DFT results

Crystal	Case	Theory	Remark	Result
a shorted capacitor of polar (Pca21) Hf0.5Zr0.5O2 (001) between Ti-ended TiN(111) electrodes	8 cation planes thick, ordered alloy, rock-salt TiN strained to fit the film, abrupt single-domain model, polarization counted from cubic fluorite, with Ta in place of all the outermost cations and 1/2 O added for each outermost cation at its top interface, at the top electrode	r²SCAN+rVV10	this method missed its lab check; includes any change in the interface's bonding	change in the electron barrier on polarization switching (pointing away from the electrode minus toward it) 0.14 eV; effective screening length 0.012 Å
a shorted capacitor of polar (Pca21) HfO2 (111) between Ru(0001) electrodes	6 cation planes thick, hcp Ru strained to fit the film, abrupt single-domain model, polarization counted from cubic fluorite, with 1 O removed for each outermost cation at its top interface, at the top electrode	PBEsol with a finer k-mesh on r²SCAN+rVV10 geometries	the same calculation in r2SCAN+rVV10 missed its lab check; includes any change in the interface's bonding	change in the electron barrier on polarization switching (pointing away from the electrode minus toward it) 0.24 eV
ferroelectric o-phase (Pca21) Hf0.5Zr0.5O2 (001) layer between two grounded W (110) contacts	8 cation planes thick, ordered alloy, bcc W strained to fit the film, abrupt single-domain model, polarization counted from cubic fluorite, with Mo in place of all the outermost cations and 1 O added for each outermost cation at its top interface, at the bottom electrode	LDA on r²SCAN+rVV10 geometries	the same calculation in r2SCAN+rVV10 missed its lab check; sensitive to spin; includes any change in the interface's bonding	change in the electron barrier on polarization switching (pointing away from the electrode minus toward it) -0.41 eV
shorted thin-film capacitor of wurtzite-structured Al0.67Sc0.33N(0001) with Ti-terminated TiN(111) as top and bottom electrodes	8 cation planes thick, ordered alloy with zigzag chains of the rarer cation, rock-salt TiN strained to fit the film, abrupt single-domain model, with 1/3 H added for each outermost cation at its top interface, at the top electrode	r²SCAN+rVV10	this method missed its lab check; the electrode is strained by up to 5.6%; includes any change in the interface's bonding	change in the electron barrier on polarization switching (pointing away from the electrode minus toward it) -0.70 eV; effective screening length -0.027 Å
a shorted capacitor of polar (Pca21) Hf0.5Zr0.5O2 (001) between Rh(111) electrodes	8 cation planes thick, ordered alloy, fcc Rh strained to fit the film, abrupt single-domain model, polarization counted from cubic fluorite	RPBE on r²SCAN+rVV10 geometries	the same calculation in r2SCAN+rVV10 missed its lab check; the electrode is strained by up to 5.4%; includes any change in the interface's bonding	change in the electron barrier on polarization switching (pointing away from the electrode minus toward it) -0.54 eV